compound, symmetry, case, theory, result
KAlSiO4, "I-4, #82", "(110) biaxial strain, ε = +3.6%", MACE-MPA-0 (machine-learned potential), "energy relative to the unstrained cell 13.00 meV/atom; mean in-plane stress, positive in tension 3.566 GPa"
HfNbC2, "R-3m, #166", "(11-20) biaxial strain, ε = +1%", r2SCAN, lattice constant a 3.237 Å; lattice constant c 15.97 Å; density 10.23 g/cm³; mean distance to the nearest neighbour 2.272 Å; shortest distance from C to its first shell of neighbours 2.261 Å; longest distance from C to its first shell of neighbours 2.321 Å
K2LuTlI6, "R3, #146", -, MVS, hole mass (harmonic mean over directions) 1.528 m_e
NaAl2S3I, "Cm, #8", -, PET-MAD-S 1.6 (machine-learned potential), bulk modulus 28 GPa
Ba2PoTe, "P4/mmm, #123", -, HSE06, theoretical band gap 2.16 eV
brookite TiO2, -, [100]–[001] shear strain: +2.25%, GFN1-xTB (tight binding), energy relative to the unstrained cell 1.022 meV/atom; shear stress 1.507 GPa
CsNa2P, "R-3m, #166", lattice fixed to that of CsNa2As, MS-PBEl, theoretical band gap 0.58 eV
CoZnSb, F-43m, -, r2SCAN, resistivity at 300 K 13.3 μΩ cm
TiMo3, P4/mmm, -, PET-OMAD-S (machine-learned potential), shear modulus (Hill average) 63.18 GPa; Young's modulus (Hill average) 172.0 GPa; elastic constant C11 334.7 GPa; elastic constant C12 146.9 GPa; elastic constant C13 145.9 GPa; elastic constant C33 311.5 GPa
KAu2P2, I4/mmm, -, rVV10, theoretical band gap 0.00 eV
ZrTiV2Si2, "P4mm, #99", lattice fixed to that of ZrTiTa2Si2, PBEsol, lowest optical phonon at the zone centre (negative if imaginary) 128.4 cm⁻¹
Zn2SSe, "Pmn2_1, #31", -, r²SCANh, theoretical band gap 2.78 eV